Computed values

PdAg₂RbCsTe₃ [P2₁/m] was studied in DFT-r2SCAN, where its shear modulus equals 9 GPa and its elastic modulus (E) equals 25 GPa.
barium yttrium actinium oxide (BaY₄AcO₈) [Pmn2₁] was studied in DFT-r2SCAN, where its shear modulus equals 66 GPa and its elastic modulus (E) equals 169 GPa.
Within DFT-r2SCAN, Dy₂O₂CN₂ [P3̄m1] is found to have a shear modulus of 28 GPa and an elastic modulus (E) of 78 GPa.
Within DFT-r2SCAN, scandium zirconium nitride (ScZr₂N) [P3̄m1] is found to have a shear modulus of 48 GPa and an elastic modulus (E) of 125 GPa.
Within DFT-r2SCAN, CsPd3GeSi [P-6m2] is found to have a shear modulus of 26 GPa and an elastic modulus (E) of 71 GPa.
Within DFT-r2SCAN, AlBeSiAs₃ [C2] is found to have a shear modulus of 55 GPa and an elastic modulus (E) of 134 GPa.
double half-Heusler Ti2FeNiSb2 [I-42d] was studied in DFT-r2SCAN, where its shear modulus equals 80 GPa and its elastic modulus (E) equals 204 GPa.
lithium zirconium nitride (Li₁₇Zr₉N₁₇) [Cm] was studied in DFT-r2SCAN, where its shear modulus equals 108 GPa and its elastic modulus (E) equals 254 GPa.
Within DFT-r2SCAN, Pb2SbF7 [Fmm2] is found to have a shear modulus of 21 GPa and an elastic modulus (E) of 55 GPa.
Within DFT-r2SCAN, BeK₂SiS₄ [C2] is found to have a shear modulus of 11 GPa and an elastic modulus (E) of 28 GPa.
Within r2SCAN+rVV10, Zn8B12O25 [Cm] is found to have a shear modulus of 85 GPa and an elastic modulus (E) of 215 GPa.
Measurements on Ga2O3 (β, C2/m) find a shear modulus of 88 GPa (single crystal) and a Young's modulus of 261 GPa (single crystal, thin suspended crystal, nanomechanical resonator). bixbyite gallium sesquioxide was studied in DFT-r2SCAN, where its shear modulus equals 95 GPa and its elastic modulus (E) equals 249 GPa.